Computed values

crystal & symmetry & functional & result & experiment \\
\hline
SrNiIn4 & Cmcm & r²SCAN & calculated density 7.13 g cm⁻³; energy above the convex hull of competing phases 15 meV/atom; cohesive energy per atom 3.06 eV/atom; DOS(E$_{F}$) 0.37 per eV per atom & - \\
barium yttrium oxide BaY$_{2}$O$_{4}$ & No. 62 & Boltzmann equation in the hybrid HSE06 & relative weight of the Wigner coherence term in κ$_{lat}$ at 300 K (BTE with the HSE06 hybrid functional) 8.01 %; κ$_{L}$ anisotropy (max/min) at 300 K from the HSE06 phonon BTE 2.63; lattice thermal conductivity along the least conductive direction at 300 K (BTE, HSE06) 3.10 W/m·K; mean relative phonon linewidth at 300 K (HSE06) 2.3 %; mean phonon thermal conductivity at 300 K from Boltzmann transport with the HSE06 hybrid functional 4.97 W/m·K & thermal conductivity = 3.1 W/(m K) (orthorhombic, 298 K) \\
Ca$_{3}$Si$_{2}$O$_{7}$ & No. 46 & DD-r2SCANH & smallest vertical gap relative to the band gap E$_{g}$, both from DD-r2SCANH 0.05 eV & - \\
ordered Ge$_{0.1875}$Si$_{0.8125}$ & No. 1 & r²SCAN & magnetic moment 0.00 Bohr magnetons per atom & - \\